Calculated properties

1. NbTaZr (Imma): r²SCAN electrons per atom (filled shells, Zr 4d) 2.9, band centre from the Fermi level (filled shells, Zr 4d) -1.06 eV, electrons per atom (filled shells, Ta 5d) 4.0, band centre from the Fermi level (filled shells, Ta 5d) -1.41 eV, electrons per atom (filled shells, Nb 4d) 4.4, band centre from the Fermi level (filled shells, Nb 4d) -1.46 eV
2. CsGeSe$_{5}$Ta (P-1): r2SCAN+rVV10 electrons per atom (filled shells, Cs 5p) 6.0, band centre from the valence band top (filled shells, Cs 5p) -7.82 eV, electrons per atom (filled shells, Ge 4s) 1.3, band centre from the valence band top (filled shells, Ge 4s) -9.22 eV, electrons per atom (filled shells, Ge 4p) 2.3, electrons per atom (filled shells, Ta 5d) 3.6